According to PBEsol, Y3AlSi6N8O6 (Cm) has a density of 4.085 g/cm³, an average nearest-neighbor distance of 1.763 Å, a unit-cell edge length a of 10.57 Å, a lattice parameter b of 10.69 Å, a c lattice constant of 4.824 Å and a conventional unit cell angle β of 92.39 °.

At the HSEsol level, In2VPO8 (No. 38) shows a calculated band-gap energy of 4.50 eV.

At the LDA level, BaCaTi2O6 (Pmm2) (+3% uniaxial strain along [010]) shows a calculated minimum direct band gap of 2.153 eV.

According to PBE, Y2TaNbO8 (P2) (at 12 GPa) has a maximum distance from O to its first-shell neighbors of 1.958 Å and a volumetric strain of -6.962 %.

At the MACE-MPA-0 (machine-learned potential) level, SnZr5N8 (No. 166) shows a Voigt–Reuss–Hill shear modulus of 55.62 GPa, a VRH Young's modulus of 148.9 GPa, a stiffness matrix element C11 of 258.1 GPa, a stiffness matrix element C12 of 119.1 GPa, a stiffness matrix element C13 of 102.2 GPa and a stiffness matrix element C33 of 225.5 GPa.

At the PBEsol level, SmLa (No. 123) shows a density of states N(E) averaged over approximately EF ± 0.2 eV of 4.556 states/eV per atom, an average Fermi velocity of 1.232 10⁵ m/s, a spin polarization near the Fermi level of 70.90 % and a largest atomic spin magnetic moment of 5.568 μ_B.

According to SevenNet-0 (machine-learned potential), BaZrO2F2 (No. 160) has a V/N of 15.2 Å3/atom.

At the LAK level, NaFeSn2O6 (C2/c) (+1.6% biaxial strain in the (001) plane, other dimensions held) (remark: not the ground state) shows a magnetization M of 0.50 μB/atom.

According to PBEsol, InGaSb2 (No. 156) has a density of 5.625 g/cm³, an average nearest-neighbor distance of 2.699 Å, a unit-cell edge length a of 4.454 Å, a c lattice constant of 7.356 Å and an average Sb-site bond length (4 nearest neighbors) of 2.739 Å.

At the HSEsol level, Ca3Zn6As3BiP2 (No. 157) (+1.6% uniaxial strain along [11-20], other dimensions held) shows a calculated minimum direct band gap of 0.904 eV.

According to PBE, Hf2TiSiO8 (No. 35) (-1% biaxial strain in the (100) plane) has a calculated band-gap energy of 2.16 eV.

At the r²SCAN level, GeBi3GaTe7 (No. 156) (remark: doubtful: it includes the strain energy of another functional's geometry) shows a formation energy from the elements of -0.18 eV atom⁻¹.

At the rVV10 level, SnGeSe2 (No. 26) (-3% uniaxial strain along [100]) shows a maximum distance from Se to its first-shell neighbors of 2.892 Å and an average strain perpendicular to the loading direction of 1.314 %.

At the PBE level, Co2PtPd (No. 47) (spins ferromagnetic) shows a magnetization M of 1.13 μB/atom.

According to RPBE, barium aluminum niobate (No. 225) has a transverse sound velocity vt of the polycrystalline aggregate of 3.860 km/s and a Debye temperature ΘD from the average sound velocity of 538.1 K.

According to BLYP, MnFePd3Ni3 (No. 47) (at 1.5 GPa) has a density of states N(E) averaged over approximately EF ± 0.2 eV of 0.680 states/eV per atom, a spin polarization near the Fermi level of -41.51 % and a largest atomic spin magnetic moment of 3.631 μ_B.